{"compound": "amorphous InGaZnO4 (cooled at 270 K/ps)", "system": "O atom (bonded to 1 In, 1 Ga and 1 Zn; to 1 In, 1 Ga and 2 Zn without the defect; 3.13 Å from the defect) at interstitial H (charge -1; as a hydroxyl; nearest metals Zn at 2.5 Å, Ga at 2.6 Å, Zn at 2.6 Å, Ga at 2.8 Å and In at 2.8 Å)", "method": "r2SCAN meta-GGA", "remark": "not checked against measurements; a learned potential made the glass; it may ionize in a larger cell; metals trap two of the electrons, and in HSE06 such forms are almost never as stable as charge +1; without the cell's charged background, about 0.2 eV higher per unit of positive charge; with the core hole its sign may differ", "O 1s binding energy shift in the initial-state approximation, relative to the O mean in the pristine film [eV]": -0.24, "initial-state O 1s core-level binding energy shift relative to the same atom in the defect-free structure [eV]": -0.18}